First-principles data

Crystal  Symmetry  System  Theory  Remark  Result
Sc$_3$CP  Cmcm, #63  (110)-oriented surface, 6.6-Å-thick slab  r2SCAN+D3(BJ)  -  density of states N(E) averaged over approximately E$_F$ ± 0.2 eV 0.849 states/eV per atom
Ta$_5$Co  Cmmm, #65  (010)-oriented surface, 19.9-Å-thick slab  BEEF-vdW  -  density of states N(E) averaged over approximately E$_F$ ± 0.2 eV 1.021 states/eV per atom
Mn$_2$Fe  C2/c, #15  (001)-oriented surface, 5.9-Å-thick slab  r2SCAN+rVV10  doubtful  density of states N(E) averaged over approximately E$_F$ ± 0.2 eV 1.702 states/eV per atom
Hf$_3$MoRu$_2$  P4/mmm, #123  (110)-oriented surface, 6.8-Å-thick slab  HSE06  -  density of states N(E) averaged over approximately E$_F$ ± 0.2 eV 0.658 states/eV per atom
Sc$_2$Ni$_2$Zn  Immm, #71  -  LDA  -  density of states N(E) averaged over approximately E$_F$ ± 0.2 eV 0.666 states/eV per atom
Au$_4$Si  C222$_1$, #20  (001)-oriented surface, 11.7-Å-thick slab  rMS-RPBEl  -  density of states N(E) averaged over approximately E$_F$ ± 0.2 eV 0.304 states/eV per atom
MgIrCoAl  F$\bar{4}$3m, #216  (110)-oriented surface, 16.8-Å-thick slab  PBEsol  -  density of states N(E) averaged over approximately E$_F$ ± 0.2 eV 0.787 states/eV per atom; spin polarization P close to the Fermi level -35.15 %; highest spin magnetic moment among all atomic sites 1.115 Bohr magnetons
ZrCu3  P63/mmc  (0001) surface, 6.3 Å film  HSE06  -  density of states N(E) averaged over approximately E$_F$ ± 0.2 eV 0.729 states/eV per atom
Y$_6$GaAs$_2$  P$\bar{6}$2m, #189  -  HSE06  -  density of states N(E) averaged over approximately E$_F$ ± 0.2 eV 0.860 states/eV per atom
La$_3$PSe$_2$  Immm, #71  (001)-oriented surface, 12.8-Å-thick slab  HSEsol  -  density of states N(E) averaged over approximately E$_F$ ± 0.2 eV 0.389 states/eV per atom
CoCu  R$\bar{3}$m, #166  (11$\bar{2}$0)-oriented surface, 6.2-Å-thick slab  HSE06  -  density of states N(E) averaged over approximately E$_F$ ± 0.2 eV 0.196 states/eV per atom; spin polarization P close to the Fermi level 6.14 %; highest spin magnetic moment among all atomic sites 2.136 Bohr magnetons
SrPt$_2$Si  P6$_2$22, #180  (11$\bar{2}$0)-oriented surface, 10.3-Å-thick slab  PBEsol  -  density of states N(E) averaged over approximately E$_F$ ± 0.2 eV 0.323 states/eV per atom
Sc$_3$RhNi$_2$  P4/mmm, #123  (110)-oriented surface, 6.6-Å-thick slab  r2SCAN  -  density of states N(E) averaged over approximately E$_F$ ± 0.2 eV 0.674 states/eV per atom
Fe3Co2Pd  P4/mmm  (101) surface, 10.4 Å film  r2SCAN+rVV10  -  density of states N(E) averaged over approximately E$_F$ ± 0.2 eV 0.485 states/eV per atom; spin polarization P close to the Fermi level -47.93 %; highest spin magnetic moment among all atomic sites 3.202 Bohr magnetons
AlNbCN  P3m1, #156  (11$\bar{2}$0)-oriented surface, 9.7-Å-thick slab  TASK  -  density of states N(E) averaged over approximately E$_F$ ± 0.2 eV 0.210 states/eV per atom
Pd$_2$TeSe$_6$  P$\bar{3}$1m, #162  (0001)-oriented surface, 14.5-Å-thick slab  PBEsol  -  density of states N(E) averaged over approximately E$_F$ ± 0.2 eV 0.443 states/eV per atom